Formula; Symmetry; Method; 450 nm reflectance [%]; 550 nm reflectance [%]; 633 nm reflectance [%]; 650 nm reflectance [%]
MnNi2Ir; I-4m2; r2SCAN meta-GGA; 65; 66; 63; 62
ZrAl2; P63/mmc; r2SCAN meta-GGA; 55; 55; 58; 58
YPdCu2Ga4; R-3m; r2SCAN meta-GGA; 52; 53; 52; 52
Mg2WPt9; P4/mmm; r2SCAN meta-GGA; 62; 65; 68; 68
Sc2IrPt3Si4; P-4m2; r2SCAN meta-GGA; 47; 47; 46; 46
Nb4AuC2; Cmcm; r2SCAN meta-GGA; 48; 51; 56; 56
LaMgZn2Ge2; P-3m1; r2SCAN meta-GGA; 54; 50; 53; 53
MgPtAu; Cmcm; r2SCAN meta-GGA; 53; 61; 64; 64
NaAg2PtBr8; P2/m; r2SCAN+rVV10; 19; 20; 18; 19
ordered Sr0.5Ca0.5SnP; P4mm; r2SCAN+rVV10; 34; 42; 40; 37
Y2Ag7; Cmcm; r2SCAN meta-GGA; 53; 61; 65; 65
Nb3Pd2; I4/mmm; r2SCAN meta-GGA; 56; 61; 65; 67